Computed values

low-cristobalite SiO2 (101) facet terminated by single silanols at 4.9/nm², surface O atom (bonded to H and Si, and to Hf of the adsorbate; donating an H bond to O; 0.1 Å below the adsorbate-free surface's top heavy atom) beside the adsorbed product of the step O-H* + HfI4 → O-HfI3* + HI, adsorbed at an areal density of 0.61/nm² by r²SCAN on r²SCAN+rVV10 geometries (remark: the product may have lower forms) => Q_Bader of O (ground state) -1.49 e, Bader atomic charge q(O) in the core-hole final state, hole charge counted -0.97 e